First-principles data

Within LAK on r²SCAN geometries, an O atom (bonded to 2 In and 1 Zn; 3.01 Å from the defect) at an O vacancy (charge +2; the missing O was bonded to 1 In, 1 Ga and 1 Zn; nearest metals In at 2.1 Å, Ga at 2.3 Å, Zn at 2.4 Å, In at 3.0 Å and In at 3.4 Å) in amorphous InGaZnO4 (remark: such values missed their lab check; a learned potential made the glass) is found to have a ¹⁷O quadrupole coupling constant (C_Q) of 4.29 MHz.